First-principles data

Formula & Symmetry & Case & Theory & Calculated energy gap [eV] \\
\hline
Sr2ZrTiO6 & #123 & - & DFT (PBE) & 2.43 \\
RuH3 & #167 & - & DFT (PBE) & 0.00 \\
In3P2As & #44 & - & GW (G0W0 from PBE) & 0.82 \\
SnSiO4 & #3 & +1.5% [010] uniaxial strain, lateral dimensions fixed & HSE06@PBE & 4.55 \\
InAl2As3 & #156 & - & WC & 0.77 \\
Ga2SeS & #11 & - & GW (G0W0 from PBE) & 1.82 \\
BiSbSe3 & - & sheet, +4.8% biaxial strain in its plane & DFT (PBE) & 0.28 \\
Y3Sc4AlN8 & #47 & - & DFT-LDA & 0.00 \\